Calculated properties

beta-Ga2O3(010) bearing 5.8 terminal OH/nm² and 5.8 bridging OH/nm², etch step *Ga + *OH + HF(g) + H2O(g) → *Ga-F + H2O(g) + H2O(g) (HF turning OH into H2O, with H2O as the proton's relay), 1.37 nm² cell by rev-vdW-DF2//r2SCAN+rVV10 (remark: not checked against measurements; a better way to the gas may need less) → total desorption energy of the two gaseous products 1.78 eV
titanium monosilicide [Pnma, #62], vacancy-assisted nickel migration, on Ti's site, paired with a vacancy of Ti, axes b < c < a by r2SCAN (remark: this method missed its lab check) → diffusion activation energy at constant vacancy concentration 2.84 eV
a bilayer of HfSSe (S-Hf-Se from the bottom) on HfS2 sliding from AbC AbC to AbC BcA stacking, sites lettered from the bottom, anions in capitals, strained to a common lattice by optB86b-vdW (remark: not checked against measurements) → lattice parameter 3.640 Å, electrostatic potential step change (top − bottom, in vacuum) -4.5 mV, half the magnitude of the change in 2D out-of-plane polarization on switching 0.020 pC/m
O vacancy in the near-interface region of SiO2 on polar-face Al0.25Ga0.75N, 1.4 Å into the amorphous SiO2 from interface 1, the metal face, (0001), of Al0.25Ga0.75N against SiO2, total charge +1, reaction: H in the O vacancy → the vacancy + H on a nearby anion by HISS + transition-state theory with a kT/h prefactor (remark: one path at one site in one model; not checked against measurements) → log10 k_f (k_f in s⁻¹, ZPE-corrected) at 125 °C -27.9, log10 k_f (k_f in s⁻¹, ZPE-corrected) at 400 °C -11.0
breaking by OH⁻ in the presence of N(CH3)4⁺, in water, of the Si-Si bond of an edge SiHF-Si on a ten-atom silicon cage capped with H (a (100)-face cluster model of silicon), 3 further explicit waters, etchant at 1 mol/L, its parts already together, associative path by ωB97M-V/SMD//B3LYP-D4 (remark: this method missed its lab check; rough, as its top isn't a saddle) → Gibbs free energy of activation ΔG‡ at 25 °C for the greatest climb from the reactants or any previously reached minimum 23.9 kJ mol⁻¹, lg(k/s⁻¹) per bond from Eyring theory at 25 °C and c(preassociated etchant) = 1 mol/L 8.6
process S(O)2(OH)(OOH) + GeH(SiH3)3 → H2SO4 + GeH(SiH3)2(OSiH3) in the aqueous phase, undissociated molecules at 1 mol/L in pure water, no explicit solvent by r2SCAN-D4/SMD//B3LYP-D4 (remark: checked against only a few measurements) → reaction Gibbs energy Δ_rG at 25 °C -414.9 kJ mol⁻¹
Ti2N [P42/mnm], He migration by the interstitial mechanism, at the highest saddle for diffusion in three dimensions, He next to 4 Ti and 3 N by r2SCAN → energy ħω of the lower of the two He modes transverse to the diffusion path (frozen lattice) 102 meV, upper local-mode energy ħω_⊥ of helium transverse to the path (frozen host) 121 meV
supported Bi_6 cluster on a single layer of WS2, lowest form found, unreacted with the surface by HSE06+D3(BJ)//r2SCAN+rVV10 (remark: the same calculation in r2SCAN+rVV10 missed its lab check) → cluster binding energy per atom vs. separated adatoms on the surface (positive = bound) 1.85 eV, per-atom atomization energy of the supported cluster, to free atoms and the bare surface 2.37 eV, reaction energy for dissociation into adsorbed fragments of 4 and 2 atoms 1.47 eV
interstitial O near the interface of amorphous ZrO2 on amorphous Al2O3, 2.7 Å into the amorphous ZrO2 from interface 1, bonded to 1 Al + 1 O at charge +2, bonded to 3 Al at charge -2, Fermi level at the VBM of amorphous ZrO2, against O2 molecules by HSE06 (remark: one site in one model; includes a wider rearrangement of the stack; the defect moves or rebonds away from this site; its depth differs with its charge; not checked against measurements) → defect formation energy in charge state +2 -0.53 eV, defect formation energy in charge state +1 -0.12 eV
isolated Ru adatom at the A step of stepped Ru(0001), the step having a square microfacet and W in every third edge site by transition-state theory on r2SCAN+rVV10 with PBEsol's prefactor (remark: this method missed its lab check on barriers; the slab's magnetism may be an artefact; the added element's arrangement is assumed; the prefactor is assumed, and may be tenfold off) → exchange rate per path for step descent at 25 °C 740 s⁻¹, exchange rate per path for step descent at 100 °C 64000 s⁻¹, exchange rate per path for step descent at 250 °C 1e+07 s⁻¹, exchange rate per path for step descent at 400 °C 1.8e+08 s⁻¹
hydroxylated α-Al2O3(1-102), with 4.1 terminal OH and 4.1 bridging OH per nm², after adsorbing 6.6 HCl per nm², removal of one surface atom as H2O(g), 1.22 nm² cell by rev-vdW-DF2//r2SCAN+rVV10 (remark: not checked against measurements; a rebuilt layer, which a real surface needn't reach; an upper bound; the starting surface has a lower form) → E_removal (easiest site found, any ligands from the surface) 0.59 eV
ClF3 adsorbed on bare GaN(10-10), coverage 1.01 per nm², reacted: split into Cl (on N) and 3 × F (on Ga), 3 Cl-F bonds opened by r2SCAN+rVV10 → net Bader charge on the adsorbate's original atoms -2.21 e, vacuum energy level shift on adsorption 1.64 eV, absolute net spin population of the adsorbate from Hirshfeld analysis 0.02 μ_B
O vacancy with added H and OH near the interface of SiO2 on the polar faces of 4H-SiC, 0.7 Å into the amorphous SiO2 from interface 2, the C face, (000-1), of 4H-SiC against SiO2 by HSE06 (remark: one site in one model; a lower structure may be missing; its depth differs with its charge; not checked against measurements) → binding energy (positive if bound) relative to a free H atom and a free OH radical (charge 0 before and after) 8.04 eV, binding energy (positive if bound) relative to a free H atom and a free OH radical (Fermi level at the VBM of 4H-SiC) 8.04 eV, binding energy (positive if bound) relative to a free H atom and a free OH radical (Fermi level at mid-gap of 4H-SiC) 8.04 eV, binding energy (positive if bound) relative to a free H atom and a free OH radical (Fermi level at the CBM of 4H-SiC) 8.04 eV
aqueous species Cu(C6H18N4)⁺, roughly tetrahedral, singlet, ligand bound by 4 amine N; ligand, in any protonation state: triethylenetetramine by B3LYP-D4/C-PCM with no outer waters → d(N–H) of the most positively charged hydrogen 1.022 Å, vibrational ZPE 693.9 kJ mol⁻¹, CN of Cu 4
O vacancy near the interface of HfO2/SiO2 on Si(001) (model 2), 2.8 Å into the amorphous SiO2 from interface 3, the second interface of SiO2 with HfO2, at a site bonded to 2 Si by HISS (remark: one site in one model; the carrier is trapped on other atoms nearby; its rebonding leaves an atom further out short of a bond; the defect moves or rebonds away from this site; not converged with the cell's size; the same calculation in HSE06 missed its lab check) → Hubbard U of the defect level, U_eff, with q = +1 as the middle charge state -2.50 eV
pristine Mo(110), one impact of a neutral 25 eV Kr atom, incident along the normal, on a line that passes 0.87 Å from Mo at the top and 0.84 Å from Mo 2.1 Å below the top, slab at 0 K, at the moment of the greatest force on the projectile by r2SCAN+rVV10 on r2SCAN geometries (remark: not checked against measurements; one trajectory, not a mean) → potential energy change ΔE_pot from the resting slab and far-off projectile 12.10 eV
α-cristobalite SiO2(101) slab bearing 4.9 single silanols (≡Si-OH) per square nanometer of surface, band of the Si-O stretch of OH bonded to Si (mixed with the motion of the slab's own bonds; bend of OH bonded to Si; 6 modes per cell) at the reacting site after the step O-SiMe3* + WF6 → O-WF5* + SiMe3F (earlier: SiMe3(NMe2) binds at O-H and loses NMe2 as HNMe2), 1.6 nm² cell by r2SCAN+rVV10 (remark: such values missed their lab check in r2SCAN+rVV10; the product may have lower forms) → intensity-weighted centroid of the harmonic frequencies 970 cm⁻¹, ω_harm (D in place of H) 943 cm⁻¹
zirconium dioxide [Pca21, #29], polar orthorhombic structure, axes b < c < a, in shear on (110) along [001], other stresses relaxed by PBEsol (remark: the same calculation in r2SCAN missed its lab check; the functionals may not fail in the same way; the crystal gives way abruptly) → ideal shear strength (first maximum of the true stress) 6.07 GPa
precursor complex in the gas-phase ligand metathesis of MoF5 with SiH3N(CH3)2 yielding Mo(N(CH3)2)F4 and SiH3F, doublet by ωB97M-V//ωB97X-D3(BJ) (remark: not checked against measurements) → ΔH(298 K) relative to separated reactants -129.3 kJ mol⁻¹
Cl_O in amorphous In-Zn oxide (In:Zn = 5:1), at an O site originally bonded to Zn at 1.90 Å, In at 2.09 Å, In at 2.22 Å by HSE06 (remark: a learned potential made the glass; not checked against measurements; one site in one model) → Fermi level, counted upwards from the conduction band minimum, at which the ion takes two electrons and parts into a neutral O vacancy and a distant ion (charge +1) 1.96 eV
amorphous ternary oxide containing gallium and zinc in a mole ratio of 1 to 5, Zn atom (bonded to 4 O; 2.44 Å from the defect) (the higher in coupling of 2 such) at interstitial H (charge +1; as a hydroxyl; nearest metals Zn at 2.4 Å, Zn at 2.4 Å, Zn at 2.5 Å, Zn at 2.6 Å and Zn at 2.8 Å) by r2SCAN (remark: such values missed their lab check; a learned potential made the glass; includes a lasting rearrangement of the glass) → QCC C_Q for Zn-67 21.9 MHz, η (EFG) 0.63
wurtzite AlN with Li on 8.33% of the cation sites and P on 8.33% of the cation sites, stress-free, one quasi-random Al40Li4P4N48 cell, uniform polarization reversal through the layered hexagonal structure by r2SCAN (remark: not checked against measurements) → activation barrier for ferroelectric switching 170.1 meV per formula unit, ΔE between final and initial polarization states, E_final − E_initial, with dopants kept on their original sites 10.9 meV per formula unit, spontaneous polarization P_s (half the switched charge along c) 134.5 μC/cm²
NiAl [Pm-3m], F-O pair (F off-centre on a vacant Ni site and O off-centre on a vacant Ni site), CsCl type structure, 108-site supercell, 4.52 Å apart, on lattice sites 4.96 Å apart, sharing no host neighbours, F beside 2 Al, O beside 4 Al and 1 Ni by r2SCAN (remark: not checked against measurements; may include binding to the vacancies beside the guests; the interaction reaches far, so further shells and periodic images may matter) → binding energy (positive for attraction) 0.191 eV
the aqueous cleavage of the Si-As bond of SiF3-AsH2 (a cluster model of arsenic-doped silicon) by F⁻, 3 further explicit waters, etchant at 1 mol/L, associative path by PBE0-D3(BJ)/SMD//B3LYP-D4 (remark: this method missed its lab check) → Gibbs energy change from the separated reactants to the first intermediate (adduct) at 25 °C -16.0 kJ mol⁻¹, Gibbs free energy change ΔG on going from the separated reactants to the second TS (Si–O bond formation) at 25 °C 10.0 kJ mol⁻¹, free energy of intermediate 2 (an adduct) with respect to the isolated reactants at 25 °C 1.9 kJ mol⁻¹, Gibbs energy ΔG at 25 °C of the third TS referenced to the separated reactants (Si–As bond rupture accompanied by 2 hydrogen transfers) 36.2 kJ mol⁻¹, ΔG(separated reactants → product complex) at 25 °C -85.7 kJ mol⁻¹